Simulation summary

Q: What does r2SCAN+U give for the manganese iron oxide MnFe3O5 (Cmcm) (T/K = 300)?
A: The phonon frequency below which 50% of the heat is carried for a grain size of 100 nm is 108 cm⁻¹ and the phonon frequency below which 90% of the heat is carried for a grain size of 100 nm is 290 cm⁻¹.

Task: estimate the r2SCAN meta-GGA result for the copper aluminum selenide CuAl5Se8 (C2).
Answer: root mean square displacement (RMSD) of Se along the crystallographic a axis at 298 K 0.101 angstrom, rms vibrational amplitude of Se in the b direction at 298 K 0.101 angstrom and root mean square atomic displacement (Se, ∥ c, 298 K) 0.099 angstrom

Task: estimate the r2SCAN meta-GGA result for the palladium boride Pd2B (Pnnm).
Answer: mean on-site interatomic force constant (IFC) for Pd 152 N/m and mean on-site interatomic force constant (IFC) for B 172 N/m

Q: What does r2SCAN meta-GGA give for the niobium nitride Nb4N5 (I4/m) (T/K = 300) (remark: metallic, and in good metals electrons carry most of the heat; the lattice part leaves out scattering by electrons, so may be too high)?
A: The Wiedemann–Franz electronic thermal conductivity at 300 K is 6.7 W/m-K, the phononic part of the thermal conductivity for heat flow along the crystallographic a axis is 14 W/m-K, the phonon thermal conductivity along b is 14 W/m-K and the κ_ph ∥ c is 18 W/m-K.

Task: estimate the r2SCAN+U result for the barium cobalt tungsten oxide Ba2CoWO6 (Fm-3m) (T/K = 600).
Answer: phonon frequency below which 50% of the heat is carried for a grain size of 100 nm 79 cm⁻¹ and phonon frequency below which 90% of the heat is carried for a grain size of 100 nm 395 cm⁻¹

Q: What does r2SCAN with spin–orbit coupling give for Cd3Te2Se (Cc) (remark: The undoped crystal's own electrons and holes change the coefficient by 10 μV/K or more up to 10¹⁸ per cm³ at 900 K, and the second set's often at heavier doping and lower temperature too. Those values hang on the gap, and on giving electrons and holes the same relaxation time. r2SCAN usually makes a gap too narrow. HSE06 gives these bands a gap of 1.23 eV)?
A: The Seebeck coefficient at zero doping and 600 K with 1/τ(E) ∝ DOS(E) is -739 μV K⁻¹ and the Seebeck coefficient at zero doping and 900 K with 1/τ(E) ∝ DOS(E) is -487 μV K⁻¹.

Task: estimate the r2SCAN meta-GGA result for orthorhombic Ba2P2O7 (T/K = 300).
Answer: lattice thermal conductivity κ_L of an individual 100 nm crystallite along the a axis 1.2 W/m-K, κ_L ∥ b (within one 100 nm grain) 1.3 W/m-K and κ_L ∥ c (within one 100 nm grain) 0.89 W/m-K

Q: What does r2SCAN+U give for the indium aluminum vanadium fluoride InAlVF6 (P312)?
A: The vibrational contribution to the free energy at 50 K is 53 meV atom⁻¹, the vibrational contribution to the free energy at 100 K is 50 meV atom⁻¹, the vibrational contribution to the free energy at 200 K is 36 meV atom⁻¹, the vibrational contribution to the free energy at 298 K is 13 meV atom⁻¹, the vibrational contribution to the free energy at 600 K is -94 meV atom⁻¹ and the vibrational contribution to the free energy at 1000 K is -294 meV atom⁻¹.

Task: estimate the r2SCAN meta-GGA result for K3Na2LiTeO6 (Cc) (remark: signs depend on the cell's orientation).
Answer: d11 coefficient for second-harmonic generation 0.63 pm/V, d13 coefficient for second-harmonic generation 0.18 pm/V, d33 coefficient for second-harmonic generation -0.10 pm/V, d31 coefficient for second-harmonic generation -0.04 pm/V, d12 coefficient for second-harmonic generation -0.02 pm/V and d32 coefficient for second-harmonic generation 0.01 pm/V

Q: What does r2SCAN meta-GGA give for the inner-shell 1s electrons of N atoms in orthorhombic Zr3N4 (reference: TiN, in space group 225)?
A: The core-level binding energy referenced to the VBM is 395.00 eV, the core-level shift is -2.17 eV, the initial-state component of the XPS chemical shift is -2.52 eV and the final-state contribution to the core-level shift is 0.35 eV.

Q: What does r2SCAN meta-GGA give for ThCr2Si2-type Ir2SmSi2?
A: The first moment of the normalized samarium partial phonon density of states is 112 cm⁻¹, the first moment of the normalized iridium partial phonon density of states is 142 cm⁻¹ and the first moment of the normalized silicon partial phonon density of states is 350 cm⁻¹.

Q: What does r2SCAN with spin–orbit coupling give for hole carriers in lanthanum tantalum oxide LaTa3O9 (P21/m) (remark: The holes are so heavy that they may hop rather than move in bands, which the calculation assumes)?
A: The S (600 K, doping 1e+18 cm⁻³) is 825 μV K⁻¹, the S (600 K, doping 1e+19 cm⁻³) is 627 μV K⁻¹, the S (600 K, doping 1e+20 cm⁻³) is 429 μV K⁻¹ and the S (600 K, doping 1e+21 cm⁻³) is 234 μV K⁻¹.